DFT results

[r2SCAN+rVV10] HfSSe (P2₁/m, #11), evaluated at temperature T = 300 K: phonon frequency below which 50% of the heat is carried = 41 cm⁻¹, phonon frequency below which 90% of the heat is carried = 104 cm⁻¹
[r²SCAN] ZnAl2GeN4 (I-42m), at 300 K: phonon frequency below which 50% of the heat is carried = 94 cm⁻¹, phonon frequency below which 90% of the heat is carried = 282 cm⁻¹
[r2SCAN+U] CrMoO₇V (P-1, #2), evaluated at temperature T = 300 K: phonon frequency below which 50% of the heat is carried = 62 cm⁻¹, phonon frequency below which 90% of the heat is carried = 298 cm⁻¹
[r²SCAN] CaGe₂N₄Zn (I-4, #82), evaluated at temperature T = 300 K: phonon frequency below which 50% of the heat is carried = 65 cm⁻¹, phonon frequency below which 90% of the heat is carried = 182 cm⁻¹
[r2SCAN+U] CaVO2 (R-3m), at 600 K: phonon frequency below which 50% of the heat is carried = 137 cm⁻¹, phonon frequency below which 90% of the heat is carried = 274 cm⁻¹
[r²SCAN] HgB4O7 (Pmn21), at 600 K: phonon frequency below which 50% of the heat is carried = 295 cm⁻¹, phonon frequency below which 90% of the heat is carried = 669 cm⁻¹
[r²SCAN] Na4B2O5 (C2/c), at 300 K: phonon frequency below which 50% of the heat is carried = 66 cm⁻¹, phonon frequency below which 90% of the heat is carried = 196 cm⁻¹
[r²SCAN] BaLa₂O₄ (Fd-3m, #227), evaluated at temperature T = 600 K: phonon frequency below which 50% of the heat is carried = 38 cm⁻¹, phonon frequency below which 90% of the heat is carried = 109 cm⁻¹
[r2SCAN+U] infinite-layer LaNiO₂, evaluated at temperature T = 600 K: phonon frequency below which 50% of the heat is carried = 97 cm⁻¹, phonon frequency below which 90% of the heat is carried = 414 cm⁻¹
[r²SCAN] Dy₃O₇Ta (C222₁, #20), evaluated at temperature T = 300 K: phonon frequency below which 50% of the heat is carried = 50 cm⁻¹, phonon frequency below which 90% of the heat is carried = 179 cm⁻¹
[r²SCAN] neighborite (F₃MgNa), evaluated at temperature T = 300 K: phonon frequency below which 50% of the heat is carried = 84 cm⁻¹, phonon frequency below which 90% of the heat is carried = 392 cm⁻¹
[r2SCAN+rVV10] Ba2ZnSbN (P21/m), at 600 K: phonon frequency below which 50% of the heat is carried = 39 cm⁻¹, phonon frequency below which 90% of the heat is carried = 89 cm⁻¹
[r2SCAN+rVV10] Ba₂InS₅Y (Cmc2₁, #36), evaluated at temperature T = 300 K: phonon frequency below which 50% of the heat is carried = 41 cm⁻¹, phonon frequency below which 90% of the heat is carried = 110 cm⁻¹
[r²SCAN] CoGeLi₂S₄ (Pc, #7), evaluated at temperature T = 300 K: phonon frequency below which 50% of the heat is carried = 48 cm⁻¹, phonon frequency below which 90% of the heat is carried = 106 cm⁻¹
[r2SCAN+rVV10] CaCd2Sb2 (P-3m1), at 300 K: phonon frequency below which 50% of the heat is carried = 32 cm⁻¹, phonon frequency below which 90% of the heat is carried = 63 cm⁻¹
[r²SCAN] Ca₂InO₆Sb (P2₁/c, #14), evaluated at temperature T = 600 K: phonon frequency below which 50% of the heat is carried = 66 cm⁻¹, phonon frequency below which 90% of the heat is carried = 297 cm⁻¹
[r2SCAN+rVV10] Al2TeSe2 (I41md), at 600 K: phonon frequency below which 50% of the heat is carried = 25 cm⁻¹, phonon frequency below which 90% of the heat is carried = 110 cm⁻¹
[r²SCAN] Y2Ti2O5Se2 (I4/mmm), at 300 K: phonon frequency below which 50% of the heat is carried = 83 cm⁻¹, phonon frequency below which 90% of the heat is carried = 305 cm⁻¹
[r²SCAN] anti-rutile NTi₂, evaluated at temperature T = 600 K: phonon frequency below which 50% of the heat is carried = 164 cm⁻¹, phonon frequency below which 90% of the heat is carried = 239 cm⁻¹
[r²SCAN] IrPS (P2₁3, #198), evaluated at temperature T = 300 K: phonon frequency below which 50% of the heat is carried = 91 cm⁻¹, phonon frequency below which 90% of the heat is carried = 139 cm⁻¹
[r²SCAN] HNa₂O₄P (P2₁/c, #14), evaluated at temperature T = 300 K: phonon frequency below which 50% of the heat is carried = 67 cm⁻¹, phonon frequency below which 90% of the heat is carried = 243 cm⁻¹
[r²SCAN] O₁₂UY₆ (R-3, #148), evaluated at temperature T = 300 K: phonon frequency below which 50% of the heat is carried = 60 cm⁻¹, phonon frequency below which 90% of the heat is carried = 173 cm⁻¹
[r²SCAN] O₄SbSc (Cmmm, #65), evaluated at temperature T = 600 K: phonon frequency below which 50% of the heat is carried = 110 cm⁻¹, phonon frequency below which 90% of the heat is carried = 318 cm⁻¹
[r²SCAN] carlfriesite (CaO₈Te₃), evaluated at temperature T = 600 K: phonon frequency below which 50% of the heat is carried = 53 cm⁻¹, phonon frequency below which 90% of the heat is carried = 234 cm⁻¹